First-principles data

ωB97M-V/C-PCM//B3LYP-D4 gives the aqueous cleavage of the Ge-Ge bond of Ge(GeH3)(OH)2-GeH3 (a cluster model of germanium) by acid hydrolysis with H3O⁺ (3 further explicit waters, etchant at 1 mol/L, direct path with no adduct) (remark: this method missed its lab check; probably too high, as the hydronium must stay beside the bond; ωB97M-V's barriers for Ge and SiGe are far above those from measured etch rates) a free energy of activation ΔG_act (25 °C, max. rise from reactants or any prior minimum) of 186.9 kJ mol⁻¹ and a log10 of the reaction rate per bond in 1/s from the Eyring equation at 25 °C with 1 M etchant of -20.0.